1. Sc/Ge(100): r2SCAN with HSE06 band edges electron barrier 0.0422 eV, hole barrier 0.610 eV
2. cubic Laves phase PrMg2(100) contact on cubic SrS(100): r2SCAN+rVV10 with HSE06 band edges (remark: this method failed a lab check: a barrier's change between two metals on one substrate; 4f levels left out) electron barrier 0.299 eV, hole barrier 3.12 eV
3. monoclinic Nb2Se(001) contact on monoclinic MgMoO4(110): r2SCAN+rVV10 with HSE06 band edges (remark: this method failed a lab check: a barrier's change between two metals on one substrate) electron barrier 0.567 eV, hole barrier 4.55 eV
4. hexagonal Zr(10-10) contact on orthorhombic MgGeN2(100): r2SCAN+rVV10 with HSE06 band edges (remark: this method failed a lab check: a barrier's change between two metals on one substrate) electron barrier 1.58 eV, hole barrier 2.58 eV
5. ZrN on Ge(001): r2SCAN with HSE06 band edges (remark: this method failed a lab check: a barrier's change between two nitrides or other such compounds on Si or Ge) electron barrier 0.698 eV, hole barrier -0.0449 eV
6. Mo on InGaP2(001): r2SCAN with HSE06 band edges (remark: this method failed a lab check: a barrier's change between two contacts on one III–V crystal; this method failed a lab check: a barrier's change between two nitrides or other such compounds on Si or Ge) electron barrier 0.989 eV, hole barrier 0.744 eV
7. hexagonal NbN(10-10) contact on cubic CuI(110): r2SCAN+rVV10 with HSE06 band edges (remark: this method failed a lab check: a barrier's change between two metals on one substrate) electron barrier 2.03 eV, hole barrier 0.522 eV
8. hexagonal close-packed Lu(0001) contact on cubic Mg2Ge(111): r2SCAN+rVV10 with HSE06 band edges (remark: this method failed a lab check: a barrier's change between two metals on one substrate) electron barrier -0.0955 eV, hole barrier 0.517 eV
9. cubic TbHg(110) contact on cubic LiBr(100): r2SCAN+rVV10 with HSE06 band edges (remark: this method failed a lab check: a barrier's change between two metals on one substrate; 4f levels left out) electron barrier 2.03 eV, hole barrier 4.11 eV
10. MoSi2/BeTe(110): r2SCAN with HSE06 band edges (remark: this method failed a lab check: a barrier's change between two contacts on one III–V crystal; this method failed a lab check: a barrier's change between two nitrides or other such compounds on Si or Ge) electron barrier 1.79 eV, hole barrier 0.620 eV
11. NaCl-type ErAs(100) contact on cubic BaZrO3(100): r2SCAN+rVV10 with HSE06 band edges (remark: this method failed a lab check: a barrier's change between two metals on one substrate; 4f levels left out) electron barrier 1.11 eV, hole barrier 3.57 eV
12. α-Al(111) contact on orthorhombic BaI2(001): r2SCAN+rVV10 with HSE06 band edges (remark: this method failed a lab check: a barrier's change between two metals on one substrate) electron barrier 1.81 eV, hole barrier 2.09 eV
13. Hf on ZnTe(110): r2SCAN with HSE06 band edges (remark: this method failed a lab check: a barrier's change between two contacts on one III–V crystal; this method failed a lab check: a barrier's change between two nitrides or other such compounds on Si or Ge) electron barrier 0.718 eV, hole barrier 1.24 eV
14. Pm-3m LaZn(110) on Fd-3m C(110): r2SCAN+rVV10 with HSE06 band edges (remark: this method failed a lab check: a barrier's change between two metals on one substrate) electron barrier 4.18 eV, hole barrier 1.13 eV
15. β-MoTe2(001) contact on monoclinic ZrO2(11-1): r2SCAN+rVV10 with HSE06 band edges (remark: this method failed a lab check: a barrier's change between two metals on one substrate) electron barrier 2.50 eV, hole barrier 2.70 eV
16. face-centered cubic Pt(110) contact on B3 BeTe(110): r2SCAN+rVV10 with HSE06 band edges (remark: this method failed a lab check: a barrier's change between two metals on one substrate) electron barrier 1.85 eV, hole barrier 0.536 eV